| Formula | Space group | Theory | Result |
|---|---|---|---|
| 6H-perovskite Ir2TiBa3O9 | - | r2SCAN | mean atoms-in-molecules (AIM) charge on Ba 1.61 e; mean atoms-in-molecules (AIM) charge on Ti 2.29 e; mean atoms-in-molecules (AIM) charge on Ir 1.69 e; mean atoms-in-molecules (AIM) charge on O -1.17 e |
| C2H5N9O | P21/c | r2SCAN+rVV10 | nitrogen 2p occupation number per atom 3.2; occupied N 2p band centre relative to the VBM -4.70 eV |
| CuYO3 | Pbcm, no. 57 | r2SCAN | mean Bader basin volume V_Bader of Y 12.0 Å^3; mean Bader basin volume V_Bader of Cu 10.6 Å^3; mean Bader basin volume V_Bader of O 12.6 Å^3 |
| RbNa5I6 | C2/m | r2SCAN+rVV10 | principal component of the electric field gradient at the rubidium site 0.55 ×10²¹ V/m²; EFG asymmetry parameter η at the Rb site 0.65; absolute value of eQV_zz/h at the rubidium nucleus 1.76 MHz; position of the highest-frequency peak in the rubidium NQR spectrum 0.940 MHz |